| Crystal | Space group | Method | Enthalpy of mixing ΔH<sub>mix</sub> from the Fm-3m end members BaS and BaTe [meV atom⁻¹] |
|---|---|---|---|
| ordered BaTe<sub>0.25</sub>S<sub>0.75</sub> | Pm-3m, cubic | r2SCAN+D3(BJ) | 78.12 |